ScAl7N8 in Cm, Au on Al's site, an ordered alloy, on the 2a site with 4 N neighbours at a mean 1.91 Å, with the pure elements as reservoirs
functional: rev-vdW-DF2 with HSE06 band edges
remark: not checked against measurements
defect formation energy E^f for a mid-gap Fermi level: 7.02 eV
most stable charge state with the Fermi level at midgap: -2 e

ordered Mg0.25Zn0.75Se in P-43m, No. 215, Pt-on-Zn substitution (PtZn), ordered alloy, elemental reference states for all atomic chemical potentials
functional: rev-vdW-DF2 with HSE06 band edges
remark: not checked against measurements
defect formation energy E^f for a mid-gap Fermi level: 3.00 eV
most stable charge state with the Fermi level at midgap: 0.00 e